Calculated properties

compound; symmetry; theory; net moment [μB/atom]
tetragonal FePt2Ni; P4/mmm; PBE; 1.17
rhombohedral Hf4CrCN4; R3m; PBE; 0.21